{"formula": "one HF molecule on free-standing graphene with an N_4V_2 defect (a divacancy whose 4 rim atoms are N)", "case": "at the transition state for permeation", "xc": "r²SCAN+rVV10", "highest harmonic vibrational frequency of the guest (sheet fixed) [cm-1]": 1683, "2nd highest harmonic normal-mode frequency of the guest with all host atoms fixed [cm-1]": 1439, "harmonic vib. freq. of the guest (3rd highest, fixed host) [cm-1]": 1094, "4th highest harmonic vibrational frequency of the guest with the sheet fixed [cm-1]": 529, "5th highest harmonic vibrational frequency of the guest with the sheet fixed [cm-1]": 378, "ν‡ along the reaction coordinate (sheet held fixed) [cm-1]": 220}
{"formula": "amorphous In-Ga-Zn-O (In:Ga:Zn = 3:1:1)", "case": "Ga atom (bonded to 4 O; to 5 O without the defect; 2.44 Å from the defect) at interstitial H (charge -1; as H on metal; nearest metals In at 1.7 Å, Ga at 2.4 Å, Ga at 2.9 Å, In at 2.9 Å and In at 3.2 Å)", "xc": "r2SCAN meta-GGA", "remark": "not checked against measurements; a learned potential made the glass; usually not the lowest form at this charge; without the cell's charged background, about 0.2 eV higher per unit of positive charge; with the core hole its sign may differ", "initial-state contribution to the Ga 1s binding energy shift from the average over Ga atoms in the defect-free film [eV]": 0.33, "Ga 1s BE shift (initial state only, same atom, defective minus pristine) [eV]": 0.23}
{"formula": "monoclinic HfO2(001) between Ti3AlC(001) electrodes", "case": "O atom (bonded to 2 Hf at 1.97 to 2.04 Å and 1 La at 2.41 Å; bonded to the added La; 2.7 Å into the monoclinic HfO2(001) from the electrode's outer plane) at La on Ti's site (0.5 Å outside the electrode's outer plane) in a stack", "xc": "r²SCAN ΔSCF", "remark": "atoms' shifts narrowly missed their lab check; one small model of the interface; atoms move off their sites; the stack's own moments are left out", "XPS binding-energy shift of O 1s from the same atom's defect-free value [eV]": -0.24}
{"formula": "bromellite (beryllium monoxide)", "case": "Ge dopant on a Be site, zero net charge", "xc": "HSE06 (partly with r²SCAN force constants) + T-matrix", "remark": "not checked against measurements", "lowest-lying phonon scattering resonance frequency, phase-shift derived, sharp or broad [THz]": 2.8}